compound & case & method & remark & transition-state energy relative to that on the clean surface, both referenced to the gas phase [eV] \\
\hline
bond cleavage in H2O* to yield OH* and H* on Ru(10-15) with an acetylacetonate adlayer of 1.8 ligands nm⁻² & 1.69 nm² cell, acac: acetylacetonate & RPBE//rev-vdW-DF2 & the barrier may be far too high, as the path may not begin at the reactant's lowest pose; the clean surface's cell may differ in width & 0.25 \\
reaction Al(CH3)3* → Al(CH3)2* + CH3* on Al/Ni-terminated NiAl(110) precovered with 7.5 Cl per nm² & cell cross-section 0.94 nm^2 & rev-vdW-DF2 & this method missed its lab check on clean surfaces' barriers; it binds differently on the clean surface & 0.83 \\
decomposition of adsorbed SiI4 to adsorbed SiI3 and adsorbed I on silicon-terminated tetragonal MoSi2(112) with 7.3 extra silicon atoms preadsorbed per square nanometer & cell cross-section 1.24 nm^2 & rev-vdW-DF2 & this method missed its lab check on clean surfaces' barriers; the search may have missed a lower arrangement of the layer; the clean surface was searched harder than the layer; it binds differently on the clean surface; the clean surface's value is doubtful & 0.83 \\
reaction Rh(acac)(cod)* → Rh(cod)* + acac* on Rh(111) precovered with 5.1 H per nm² & 1.57 nm² cell, acac: acetylacetonate, cod: 1,5-cyclooctadiene & optB88-vdW//rev-vdW-DF2 & the same calculation in rev-vdW-DF2 missed its lab check on clean surfaces' barriers; DFT didn't follow the whole path; an earlier saddle may be higher; the clean surface's value is doubtful & 0.07 \\
reaction Ir(EtCp)(cod)* → Ir(cyclo[CCH2CH2CHCHCH2CH2CH])(EtCp)* + H* on Ir(111) precovered with 0.6 (EtCp) per nm² & 1.61 nm² cell, cod: 1,5-cyclooctadiene & RPBE//rev-vdW-DF2 & it binds differently on the clean surface & 0.31 \\
dissociation of adsorbed MoO2F2 into adsorbed MoOF2 and O on B-precovered Mo(110) (23.2 B atoms per nm²) & cell cross-section 1.12 nm^2 & r²SCAN+rVV10//rev-vdW-DF2 & the same calculation in rev-vdW-DF2 missed its lab check on clean surfaces' barriers; the clean surface was searched harder than the layer & 3.12 \\
Al(CH3)3* → Al(CH3)2* + CH3* on acac-precovered, Al-terminated θ-CuAl2(001) (2.2 acac/nm²) & 1.83 nm² cell, acac: acetylacetonate & optB88-vdW//rev-vdW-DF2 & the same calculation in rev-vdW-DF2 missed its lab check on clean surfaces' barriers; the layer has a lower arrangement that the search missed; the layer rearranges into a higher form than its reference, and a lower one may exist; the barrier may be too low, as DFT didn't follow the whole path; getting through the layer probably has a higher barrier; it binds differently on the clean surface; the clean surface's cell may differ in width & 1.28 \\
SiH4(ads) → SiH3(ads) + H(ads) on TiSi2(111) (C54 phase, Si termination, Si precoverage 8.8 nm⁻²) & cell cross-section 1.36 nm^2 & RPBE//rev-vdW-DF2 & the clean surface's value is doubtful; it binds differently on the clean surface & 0.93 \\
formation of Co(NO)* and CO* from Co(CO)(NO)* on the Co/Si-terminated (100) facet of CoSi already carrying 15.4 Si adatoms per nm² & cell cross-section 1.17 nm^2 & rev-vdW-DF2 & this method missed its lab check on clean surfaces' barriers; the clean surface was searched harder than the layer & 1.00 \\
H loss from SiH3Cl* to give SiH2Cl* and H* on the Si-terminated (111) facet of CoSi2 already carrying 16.1 Si adatoms per nm² & cell cross-section 1.12 nm^2 & optB88-vdW//rev-vdW-DF2 & the same calculation in rev-vdW-DF2 missed its lab check on clean surfaces' barriers; DFT didn't follow the whole path; the clean surface's value is doubtful; it binds differently on the clean surface & 0.30 \\
reaction NiCp2* → Ni(Cp)* + (Cp)* on Ni/Si-terminated NiSi(111) precovered with 1.9 (Cp) per nm² & cell cross-section 1.54 nm^2 & RPBE//rev-vdW-DF2 & DFT didn't follow the whole path; the clean surface's value is doubtful & 0.84 \\
reaction Ti(CH3CH(CH3)O)4* → Ti(CH3CH(CH3)O)3(CH3C(CH3)O)* + H* on Al-terminated Al3Ti(110) precovered with 5.9 CH3 per nm² & cell cross-section 1.87 nm^2 & optB88-vdW//rev-vdW-DF2 & the same calculation in rev-vdW-DF2 missed its lab check on clean surfaces' barriers; the barrier may be too low, as DFT didn't follow the whole path; it binds differently on the clean surface & 2.52 \\
reaction Al(CH3)* → Al* + CH3* on Al/Sc-terminated Al3Sc(111) precovered with 9.5 C per nm² & cell cross-section 1.16 nm^2 & optB88-vdW//rev-vdW-DF2 & the same calculation in rev-vdW-DF2 missed its lab check on clean surfaces' barriers; the layer has a lower arrangement that the search missed; the barrier may be far too high, as the path may not begin at the reactant's lowest pose; the surface itself rearranges; may include a further rebuilding of the surface; the top lies below the separated reactants or products & -1.20 \\